Relaxed structures from a DFT study of these cases:
- a bilayer of GaSe-type Ga2SSe (S-Ga-Ga-Se from the bottom) on GaSe-type Ga2SSe (Se-Ga-Ga-S from the bottom) in AbbA BccB stacking; sites lettered from the bottom, anions in capitals
- a bilayer of GaSe-type Ga2SSe (S-Ga-Ga-Se from the bottom) on GaSe-type Ga2SSe (Se-Ga-Ga-S from the bottom) midway between AbbA BccB and AbbA CaaC stacking; sites lettered from the bottom, anions in capitals
- a bilayer of GaSe-type Ga2SSe (S-Ga-Ga-Se from the bottom) on GaSe-type Ga2SSe (Se-Ga-Ga-S from the bottom) in AbbA AbbA stacking; sites lettered from the bottom, anions in capitals
- a bilayer of GaSe-type Ga2SSe (S-Ga-Ga-Se from the bottom) on GaSe-type Ga2SSe (Se-Ga-Ga-S from the bottom) sliding from AbbA BccB to AbbA CaaC stacking; sites lettered from the bottom, anions in capitals
- a bilayer of GaSe-type Ga2SSe (S-Ga-Ga-Se from the bottom) on GaSe-type Ga2SSe (Se-Ga-Ga-S from the bottom) with its upper layer shifted 1/6 of the cell's long diagonal from AbbA AbbA stacking; sites lettered from the bottom, anions in capitals
- a bilayer of GaSe-type Ga2SSe (S-Ga-Ga-Se from the bottom) on GaSe-type Ga2SSe (Se-Ga-Ga-S from the bottom) with its upper layer shifted 5/12 of the cell's long diagonal from AbbA AbbA stacking; sites lettered from the bottom, anions in capitals

They can include metastable forms, forms that only their symmetry keeps from distorting, and reference structures, such as a clean host or a free molecule. Many lattices were held, and may come from another functional.

A free-standing sheet (4 Ga, 2 S and 2 Se atoms), relaxed in r2SCAN+rVV10:
8
Lattice="3.1732 -1.8321 0 3.1732 1.8321 0 0 0 27" pbc="T T F"
Se 0 0 6.908
Ga 2.115 0 8.11
Ga 2.115 0 10.544
S 0 0 11.58
S 0 0 15.42
Ga 2.115 0 16.456
Ga 2.115 0 18.89
Se 0 0 20.092

A free-standing sheet (4 Ga, 2 S and 2 Se atoms), relaxed in r2SCAN+rVV10 with the layers' lateral shift held:
8
Lattice="3.1732 -1.8321 0 3.1732 1.8321 0 0 0 27" pbc="T T F"
Se 0.013 0 7.054
Ga 2.128 0 8.256
Ga 2.104 0 10.69
S 6.332 0 11.726
S 1.073 0 15.274
Ga 3.183 0 16.31
Ga 3.161 0 18.744
Se 1.046 0 19.946

A free-standing sheet (4 Ga, 2 S and 2 Se atoms), relaxed in r2SCAN+rVV10:
8
Lattice="3.1732 -1.8321 0 3.1732 1.8321 0 0 0 27" pbc="T T F"
Se 0 0 7.254
Ga 2.115 0 8.456
Ga 2.115 0 10.89
S 0 0 11.924
S 2.115 0 15.076
Ga 4.231 0 16.11
Ga 4.231 0 18.544
Se 2.115 0 19.746

A free-standing sheet (4 Ga, 2 S and 2 Se atoms), relaxed in r2SCAN+rVV10 with the layers' lateral shift held:
8
Lattice="3.1732 -1.8321 0 3.1732 1.8321 0 0 0 27" pbc="T T F"
Se 6.339 0 7.219
Ga 2.107 0 8.421
Ga 2.123 0 10.855
S 0.008 0 11.889
S 2.638 0 15.111
Ga 4.757 0 16.145
Ga 4.764 0 18.579
Se 2.649 0 19.781

A free-standing sheet (4 Ga, 2 S and 2 Se atoms), relaxed in r2SCAN+rVV10 with the layers' lateral shift held:
8
Lattice="3.1732 -1.8321 0 3.1732 1.8321 0 0 0 27" pbc="T T F"
Se 6.344 0 7.19
Ga 2.113 0 8.392
Ga 2.119 0 10.826
S 0.001 0 11.861
S 3.174 0 15.139
Ga 5.292 0 16.174
Ga 5.286 0 18.608
Se 3.171 0 19.81

A free-standing sheet (4 Ga, 2 S and 2 Se atoms), relaxed in rev-vdW-DF2:
8
Lattice="3.1979 -1.8463 0 3.1979 1.8463 0 0 0 27" pbc="T T F"
Se 0 0 6.896
Ga 2.132 0 8.118
Ga 2.132 0 10.57
S 0 0 11.622
S 0 0 15.378
Ga 2.132 0 16.43
Ga 2.132 0 18.882
Se 0 0 20.104

A free-standing sheet (4 Ga, 2 S and 2 Se atoms), relaxed in rev-vdW-DF2 with the layers' lateral shift held:
8
Lattice="3.1979 -1.8463 0 3.1979 1.8463 0 0 0 27" pbc="T T F"
Se 0.013 0 7.034
Ga 2.145 0 8.257
Ga 2.121 0 10.708
S 6.381 0 11.76
S 1.08 0 15.24
Ga 3.207 0 16.292
Ga 3.187 0 18.743
Se 1.054 0 19.966

A free-standing sheet (4 Ga, 2 S and 2 Se atoms), relaxed in rev-vdW-DF2:
8
Lattice="3.1979 -1.8463 0 3.1979 1.8463 0 0 0 27" pbc="T T F"
Se 0 0 7.229
Ga 2.132 0 8.451
Ga 2.132 0 10.903
S 0 0 11.954
S 2.132 0 15.046
Ga 4.264 0 16.097
Ga 4.264 0 18.549
Se 2.132 0 19.771

A free-standing sheet (4 Ga, 2 S and 2 Se atoms), relaxed in rev-vdW-DF2 with the layers' lateral shift held:
8
Lattice="3.1979 -1.8463 0 3.1979 1.8463 0 0 0 27" pbc="T T F"
Se 6.389 0 7.194
Ga 2.125 0 8.416
Ga 2.139 0 10.868
S 0.007 0 11.92
S 2.659 0 15.081
Ga 4.795 0 16.132
Ga 4.801 0 18.584
Se 2.669 0 19.806

A free-standing sheet (4 Ga, 2 S and 2 Se atoms), relaxed in rev-vdW-DF2 with the layers' lateral shift held:
8
Lattice="3.1979 -1.8463 0 3.1979 1.8463 0 0 0 27" pbc="T T F"
Se 6.394 0 7.167
Ga 2.13 0 8.389
Ga 2.135 0 10.841
S 0.001 0 11.893
S 3.199 0 15.107
Ga 5.333 0 16.159
Ga 5.328 0 18.611
Se 3.196 0 19.833

A free-standing sheet (4 Ga, 2 S and 2 Se atoms), relaxed in optB86b-vdW:
8
Lattice="3.1901 -1.8418 0 3.1901 1.8418 0 0 0 27" pbc="T T F"
Se 0 0 6.9
Ga 2.127 0 8.125
Ga 2.127 0 10.572
S 0 0 11.627
S 0 0 15.373
Ga 2.127 0 16.428
Ga 2.127 0 18.875
Se 0 0 20.1

A free-standing sheet (4 Ga, 2 S and 2 Se atoms), relaxed in optB86b-vdW with the layers' lateral shift held:
8
Lattice="3.1901 -1.8418 0 3.1901 1.8418 0 0 0 27" pbc="T T F"
Se 0.014 0 7.037
Ga 2.14 0 8.262
Ga 2.115 0 10.709
S 6.365 0 11.764
S 1.078 0 15.236
Ga 3.2 0 16.291
Ga 3.178 0 18.738
Se 1.051 0 19.963

A free-standing sheet (4 Ga, 2 S and 2 Se atoms), relaxed in optB86b-vdW:
8
Lattice="3.1901 -1.8418 0 3.1901 1.8418 0 0 0 27" pbc="T T F"
Se 0 0 7.229
Ga 2.127 0 8.454
Ga 2.127 0 10.902
S 0 0 11.955
S 2.127 0 15.045
Ga 4.254 0 16.098
Ga 4.254 0 18.546
Se 2.127 0 19.771

A free-standing sheet (4 Ga, 2 S and 2 Se atoms), relaxed in optB86b-vdW with the layers' lateral shift held:
8
Lattice="3.1901 -1.8418 0 3.1901 1.8418 0 0 0 27" pbc="T T F"
Se 6.373 0 7.193
Ga 2.119 0 8.418
Ga 2.134 0 10.865
S 0.007 0 11.919
S 2.652 0 15.081
Ga 4.783 0 16.135
Ga 4.789 0 18.582
Se 2.663 0 19.807

A free-standing sheet (4 Ga, 2 S and 2 Se atoms), relaxed in optB86b-vdW with the layers' lateral shift held:
8
Lattice="3.1901 -1.8418 0 3.1901 1.8418 0 0 0 27" pbc="T T F"
Se 6.378 0 7.169
Ga 2.125 0 8.394
Ga 2.13 0 10.841
S 0.001 0 11.895
S 3.191 0 15.105
Ga 5.32 0 16.159
Ga 5.315 0 18.606
Se 3.188 0 19.831

A free-standing sheet (4 Ga, 2 S and 2 Se atoms), relaxed in LDA:
8
Lattice="3.1352 -1.8101 0 3.1352 1.8101 0 0 0 27" pbc="T T F"
Se 0 0 6.976
Ga 2.09 0 8.183
Ga 2.09 0 10.589
S 0 0 11.631
S 0 0 15.369
Ga 2.09 0 16.411
Ga 2.09 0 18.817
Se 0 0 20.024

A free-standing sheet (4 Ga, 2 S and 2 Se atoms), relaxed in LDA with the layers' lateral shift held:
8
Lattice="3.1352 -1.8101 0 3.1352 1.8101 0 0 0 27" pbc="T T F"
Se 0.009 0 7.122
Ga 2.099 0 8.33
Ga 2.082 0 10.736
S 6.26 0 11.778
S 1.055 0 15.222
Ga 3.141 0 16.264
Ga 3.128 0 18.67
Se 1.037 0 19.878

A free-standing sheet (4 Ga, 2 S and 2 Se atoms), relaxed in LDA:
8
Lattice="3.1352 -1.8101 0 3.1352 1.8101 0 0 0 27" pbc="T T F"
Se 0 0 7.358
Ga 2.09 0 8.565
Ga 2.09 0 10.972
S 0 0 12.013
S 2.09 0 14.987
Ga 4.18 0 16.028
Ga 4.18 0 18.434
Se 2.09 0 19.642

A free-standing sheet (4 Ga, 2 S and 2 Se atoms), relaxed in LDA with the layers' lateral shift held:
8
Lattice="3.1352 -1.8101 0 3.1352 1.8101 0 0 0 27" pbc="T T F"
Se 6.262 0 7.322
Ga 2.082 0 8.529
Ga 2.098 0 10.935
S 0.008 0 11.976
S 2.607 0 15.024
Ga 4.7 0 16.065
Ga 4.707 0 18.471
Se 2.617 0 19.678

A free-standing sheet (4 Ga, 2 S and 2 Se atoms), relaxed in LDA with the layers' lateral shift held:
8
Lattice="3.1352 -1.8101 0 3.1352 1.8101 0 0 0 27" pbc="T T F"
Se 6.268 0 7.283
Ga 2.088 0 8.49
Ga 2.094 0 10.897
S 0.001 0 11.938
S 3.136 0 15.062
Ga 5.229 0 16.103
Ga 5.223 0 18.51
Se 3.133 0 19.717

A free-standing sheet (4 Ga, 2 S and 2 Se atoms), relaxed in r2SCAN+rVV10 with the layers' lateral shift held:
8
Lattice="3.1732 -1.8321 0 3.1732 1.8321 0 0 0 27" pbc="T T F"
Se 3.172 1.822 7.123
Ga 2.115 -0.01 8.324
Ga 2.117 0.008 10.759
S 3.173 -1.82 11.794
S 3.173 0.446 15.206
Ga 5.291 0.45 16.241
Ga 5.288 0.468 18.676
Se 3.172 0.468 19.877
